Compound & Symmetry & System & Theory & Remark & Result \\
\hline
amorphous InGaZnO₄ & - & Zn atom (neighbours O at 1.93, 2.06, 2.11 and 2.44 Å; H at 1.71 Å; nearest metal Zn at 2.72 Å; 1.71 Å from the defect) at an O vacancy holding two H (charge 0; as two H on metals; the missing O was bonded to 2 In, 1 Ga and 1 Zn; nearest metals Ga at 2.1 Å, In at 2.2 Å, Zn at 2.3 Å, In at 2.5 Å and Zn at 3.2 Å) & HSE06 ΔSCF on r2SCAN geometries & not checked against measurements; a learned potential made the glass & Zn 2p core-level binding energy shift relative to the Zn average in the defect-free film -0.48 eV \\
bare Mo(110) & - & surface Mo atom (bonded to 10 Mo, and to 2 C of the adsorbate; 0.2 Å above the adsorbate-free surface's top heavy atom; one of 2 alike) beside intact adsorbed tricarbonyl(2,3-dimethylbutadiene)ruthenium, coverage 0.89 per nm² & r2SCAN ΔSCF on r2SCAN+rVV10 geometries & its lab check passed, but had no case like this; at best metastable, as a reacted form is lower & EB(Mo 3d5/2) (EF = 0, calibrated to one experimental line) 227.93 eV; Mo 3d5/2 binding energy shift relative to the substrate peak 0.03 eV; initial-state contribution to the Mo 3d5/2 core-level shift relative to the substrate peak 0.17 eV; final-state (screening) contribution to the Mo 3d5/2 binding energy shift from the substrate line -0.14 eV \\
In-Ga-Zn oxide (amorphous, 3:1:2 metal atomic ratio) & - & O atom (bonded to 1 In, 1 Ga and 1 Zn; 3.56 Å from the defect) at interstitial H (charge +1; as a hydroxyl; nearest metals In at 2.6 Å, In at 2.7 Å, In at 2.7 Å, Zn at 2.9 Å and Ga at 3.0 Å) & r²SCAN & such values missed their lab check; a learned potential made the glass; the structure isn't a minimum in HSE06 & ¹⁷O quadrupolar coupling constant C_Q 3.93 MHz; electric field gradient asymmetry parameter 0.58 \\
SiCl2 adsorbed on bare Ru(0001) & - & coverage 0.99 per nm², intact & r2SCAN+rVV10 & this method missed its lab check; at best metastable, as a reacted form is lower in r2SCAN+rVV10 & adsorption energy (negative if bound) -3.87 eV \\
alpha-calcium difluoride & - & F-site Si (Si(F)) & HSE06 & - & ZPL position for hole capture by a center of charge +2 5.44 eV; reorganisation energy λ for hole capture by a centre of charge +2 2.87 eV; average phonon energy ⟨ħω⟩ for hole trapping at a defect of charge +2 35 meV; S (Huang–Rhys, lower bound) for h⁺ capture at q = +2 83.1; classical activation barrier to radiationless hole capture at a centre of charge +2 0.57 eV; emission maximum assuming radiative hole capture by a center of charge +2 2.56 eV \\
amorphous HfO2 with 6.7 F per nm² & - & intact adsorbed SiMe3(NMe2), coverage 0.84 per nm² & r2SCAN on r2SCAN+rVV10 geometries & one small patch, and a learned potential made the glass; the surface is metastable, as it has a lower form & ΔE_vac relative to the adsorbate-free surface -0.88 eV \\
amorphous Ga-Zn oxide (Ga:Zn = 5:1) & - & O atom (bonded to 3 Ga at 1.84 to 2.02 Å), defect-free, quenched sample 1 & LAK on r2SCAN geometries & such values missed their lab check; a learned potential made the glass & ¹⁷O quadrupolar coupling constant C_Q -5.03 MHz \\
diamond cubic Si & Fd-3m & Sc on Si's site, charge 0, spin 1/2, about Cs symmetry, nucleus: Si with 3 Si at 2.32 Å and 1 Sc at 2.67 Å, with the most spin & PBEsol on HSE06 geometries & sensitive to the k-mesh & ∫(ρ↑ − ρ↓) dV over the atom's Voronoi cell 0.197 electrons \\
electron attachment to an isolated W(OH)₄ molecule with dissociation into neutral W(OH)₃ and the OH⁻ anion & - & - & B2GP-PLYP-D3(BJ)//ωB97X-D3(BJ) & not checked against measurements; a ground state's spin is unsure & thermochemical reaction threshold ΔE(0 K) 2.76 eV \\
ZnMe2 adsorbed on amorphous SiO2 with 4.1 OH per nm² & - & coverage 0.69 per nm², intact & r2SCAN+rVV10 & one small patch, and a learned potential made the glass; the surface is metastable, as it has a lower form & shortest non-bonded adsorbate Zn to surface O distance 2.79 angstrom; largest adsorption-induced change in Zn-C bond length 0.024 angstrom \\
Ge(100) 2×1 with both atoms of every dimer bearing one Cl & - & etch step (*Ge)2(*GeCl)GeCl + HCl(g) → (*Ge)2GeCl2 + *GeHCl (HCl breaking the Ge-Ge dimer bond), 1.28 nm^2 surface supercell & transition-state theory on HSE06-D3(BJ)//r2SCAN+rVV10 & r2SCAN+rVV10 missed its lab check on barriers & log10 of the pseudo-first-order rate constant in s⁻¹ per free site, from the gas at 1 Torr and 25 °C -20.9; log10 of the pseudo-first-order rate constant in s⁻¹ per free site, from the gas at 1 Torr and 250 °C -10.7; log10 of the pseudo-first-order rate constant in s⁻¹ per free site, from the gas at 1 Torr and 600 °C -5.1; log10 of the kinetic constant in s⁻¹ for the adsorbed molecule passing over the barrier at 25 °C -14.6; log10 of the kinetic constant in s⁻¹ for the adsorbed molecule passing over the barrier at 250 °C -3.4 \\
GeH₂(SiH₃)–OH + H₃O⁺(aq) (Ge–O acid hydrolysis, SiGe cluster model) & - & plus 3 explicit H2O, etchant conc. 1 M, proceeding associatively & ωB97M-V/C-PCM//B3LYP-D4 & this method missed its lab check; no saddle was found, so a constrained structure stands in for it & ΔG‡(TS2) with respect to the separated reactants for Ge–O bond scission at 25 °C 32.1 kJ mol⁻¹ \\
splitting of chemisorbed or physisorbed CH₃NCH into CH₃N* + CH* on aluminum-terminated θ-CuAl₂(001) & - & - & harmonic transition-state theory on RPBE//rev-vdW-DF2 & - & log10 of the rate constant of the forward reaction in s⁻¹ at 200 °C 1.7; log10 of the rate constant of the forward reaction in s⁻¹ at 300 °C 3.7; log10 of the rate constant of the forward reaction in s⁻¹ at 400 °C 5.1; log10 kb (s⁻¹ per site, unit coverages) at 300 °C -6.9 \\
CsCl-type ScAg & - & - & r2SCAN + spin-orbit coupling & not checked against measurements & ballistic conductance per unit area across the (001) plane 0.678 ×10¹⁵ S/m²; ballistic conductance per unit area across the (110) plane 0.759 ×10¹⁵ S/m²; ballistic conductance per unit area across the (111) plane 0.801 ×10¹⁵ S/m²; average Sharvin conductance per unit area over all plane orientations 0.754 ×10¹⁵ S/m² \\
C & Fd-3m & substitutional Mn impurity, charge -1, no free-carrier scattering, 1e20 defects/cm³ & HSE06 (partly with r2SCAN force constants) + T-matrix and Boltzmann transport & the same calculation in r2SCAN missed its lab check on dopants that give free carriers; from a small supercell, whose images affect the defect strongly & κ_lat at 300 K with the defects modeled as pure mass disorder 756 W/mK; LTC at 300 K with the defect modelled solely by changes in interatomic force constants 1080 W/mK \\
gas-phase reaction Sb(NEt2)3 → Sb(NHEt)(NEt2)2 + C2H4 & - & - & transition-state theory on ωB97M-V//PBE0-D3(BJ) & not checked against measurements & log10(k∞/s⁻¹) at 200 °C -15.9; log10(k∞/s⁻¹) at 300 °C -10.8; log10(k∞/s⁻¹) at 400 °C -7.2 \\